According to r2SCAN on r2SCAN+rVV10 geometries, one Cl2 molecule in amorphous Si-O-C network in which 9% of the atoms are C and none are H (model stoichiometry Si<sub>42</sub>C<sub>10</sub>O<sub>64</sub>) (one amorphous cell, at its Si10C1O9 ring bottleneck, nearest atom 2.39 Å from the center in the gas-free matrix, minimum penetrant–matrix distance Cl–O 2.62 Å) (remark: not checked against measurements; the glass is a bond-switching model; for the intact gas, which may also react with the glass) has a permeation barrier (highest point on the lowest-barrier path through the glass, relative to the free gas) of 1.40 eV and a diffusion activation energy E<sub>D</sub> (maximum along the most favourable pathway through the glass, measured from the most stable site) of 1.63 eV. At the r2SCAN+rVV10 level, one Ar atom in amorphous HfO<sub>2</sub> network (one amorphous cell, at its Hf5O5 ring bottleneck, nearest atom 1.43 Å from the center in the gas-free matrix, minimum penetrant–matrix distance Ar–O 2.46 Å) (remark: not checked against measurements; a learned potential made the glass; bonds of the glass change) shows a permeation barrier (highest point on the lowest-barrier path through the glass, relative to the free gas) of 5.17 eV, a diffusion activation energy E<sub>D</sub> (maximum along the most favourable pathway through the glass, measured from the most stable site) of 4.39 eV and a ΔZPE (permeation barrier) of 0.04 eV. At the PBE0-D3(BJ) on r2SCAN+rVV10 geometries level, one NO molecule in borophosphosilicate glass with a 3:2:14 molar ratio of boron to phosphorus to silicon (model composition Si<sub>28</sub>B<sub>6</sub>P<sub>4</sub>O<sub>75</sub>) (at the bottleneck of one simulation cell, in a ring of 5 Si, 1 B, 1 P and 7 O atoms, centered 1.95 Å from the nearest atom of the unperturbed glass, shortest contact N–O 2.36 Å) (remark: not checked against measurements; the glass is a bond-switching model; the search can miss sites where the gas takes an electron or reacts) shows a permeation barrier (highest point on the lowest-barrier path through the glass, relative to the free gas) of 0.68 eV and a diffusion activation energy E<sub>D</sub> (maximum along the most favourable pathway through the glass, measured from the most stable site) of 0.92 eV. At the PBE0-D3(BJ) on r2SCAN+rVV10 geometries level, one CH4 molecule in a-SiN:H ([H] = 20 at.%, cell composition Si<sub>44</sub>N<sub>62</sub>H<sub>26</sub>) (at the bottleneck of one simulation cell, in a ring of 6 Si and 6 N, centered 1.77 Å from the nearest atom of the unperturbed glass, shortest contact H–H 1.62 Å) (remark: not checked against measurements; the glass is a bond-switching model) shows a permeation barrier (highest point on the lowest-barrier path through the glass, relative to the free gas) of 3.45 eV and a diffusion activation energy E<sub>D</sub> (maximum along the most favourable pathway through the glass, measured from the most stable site) of 3.18 eV. According to rev-vdW-DF2 on r2SCAN+rVV10 geometries, one Xe atom in amorphous SiO<sub>2</sub> network (one amorphous cell, at its Si8O8 ring bottleneck, nearest atom 2.06 Å from the center in the gas-free matrix, minimum penetrant–matrix distance Xe–O 2.79 Å) (remark: not checked against measurements; a learned potential made the glass) has a permeation barrier (highest point on the lowest-barrier path through the glass, relative to the free gas) of 2.51 eV and a diffusion activation energy E<sub>D</sub> (maximum along the most favourable pathway through the glass, measured from the most stable site) of 2.73 eV. At the rev-vdW-DF2 on r2SCAN+rVV10 geometries level, one triplet O2 molecule in amorphous hydrogenated silicon carbide (a-SiC:H) containing 42 at.% hydrogen (Si<sub>40</sub>C<sub>44</sub>H<sub>60</sub> model) (remark: not checked against measurements; the glass is a bond-switching model; the search can miss sites where the gas takes an electron or reacts; in some cells the gas is partly an ion, which semilocal DFT favours, or another electronic state may be lower) shows a median E<sub>a</sub> for permeation (highest transition state on the easiest route through the glass vs. the free gas, n = 5 cells) of 1.48 eV and an energy barrier for diffusion along the easiest path through the glass (highest point minus lowest-energy site, median of 5 supercells) of 1.31 eV. At the PBE0-D3(BJ) on r2SCAN+rVV10 geometries level, one HF molecule in amorphous Si<sub>4</sub>O<sub>5</sub>N<sub>2</sub> network (remark: not checked against measurements; a learned potential made the glass; for the intact gas, which may also react with the glass; in some cells the gas reacts beyond the saddle, or one of the path's saddles is unconfirmed, so the barrier may be too low, or the top is approximate, as no saddle converged) shows a median E<sub>a</sub> for permeation (highest transition state on the easiest route through the glass vs. the free gas, n = 5 cells) of 0.61 eV and an energy barrier for diffusion along the easiest path through the glass (highest point minus lowest-energy site, median of 5 supercells) of 1.11 eV. According to rev-vdW-DF2 on r2SCAN+rVV10 geometries, one H2O molecule in organosilica glass (SiCOH) with equimolar CH3 and Si (model composition Si<sub>22</sub>C<sub>22</sub>O<sub>33</sub>H<sub>66</sub>) (at the migration bottleneck of one glass model, centred 1.71 Å from the nearest atom before gas insertion, tightest contact 1.87 Å from guest H to host O) (remark: not checked against measurements; the glass is a bond-switching model; a lower path may be missing) has a permeation barrier (highest point on the lowest-barrier path through the glass, relative to the free gas) of -0.03 eV and a diffusion activation energy E<sub>D</sub> (maximum along the most favourable pathway through the glass, measured from the most stable site) of 0.48 eV.